DFT results

Calculations on a (001) slab of Hf2Ni3Cu4 (space group C2/m) (18.1 Å film) with SG4 yield a calculated band gap of 0.00 eV. Calculations on TaRuCoAl (space group F-43m) with optB88-vdW yield a density of states within about 0.4 eV of the Fermi level of 0.597 states/eV per atom, a spin polarisation near the Fermi level of 40.12 % and a largest spin moment on one atom of 0.808 μB. With MACE-MPA-0+D3(BJ) (machine-learned potential), we obtain for the Ag_Mg defect in MgCdZn2Se4 (space group I-42m) (1 in 5) a substitution energy of 2.52 eV. With r2SCAN, we obtain for the (001) surface of ZrNiGe (space group Pnma) (14.6 Å film) a work function of 3.43 eV. Calculations on Zr2CSi (space group Pmn21) with PET-OMat-S (machine-learned potential) (remark: doubtful: it relaxed to a cell whose proportions differ from the given one's by over 8%) yield a formation energy of -0.54 eV/atom. Calculations on a (001) slab of FeSi-type PtAl (4.9 Å film) with PBEsol (remark: doubtful) yield a density of states within about 0.2 eV of the Fermi level of 0.394 states/eV per atom. With HSE06, we obtain for a 2D sheet of GeO (germanium(II) oxide) a calculated widest gap near the Fermi level of 3.705 eV and a calculated gap between filled and empty levels of 3.705 eV. Calculations on Co2GaGe2 (space group P-3m1) with HSE06 yield a density of states within about 0.2 eV of the Fermi level of 0.234 states/eV per atom. With optB88-vdW, we obtain for a thin (11-20)-oriented layer of Ta4SnC2P (about 8 Å thick (on the ordered crystal's own axes), with Si for the outermost Sn) a density of states within about 0.2 eV of the Fermi level of 0.600 states/eV per atom. Calculations on a (10-10) slab of Ag2PbMnCl6 (space group R-3) (7.7 Å film) with PBEsol yield a surface energy of 0.11 J/m2. With r2SCAN, we obtain for a (001) slab of Pd3AuCu (space group C2/c) (4.5 Å film) a calculated band gap of 0.00 eV. Calculations on the neutral V_Sn defect (next to 1 S and 3 Se) in a sheet of Sn3Se3S (28-atom cell) with PBEsol (remark: doubtful) yield an electron affinity of 4.67 eV.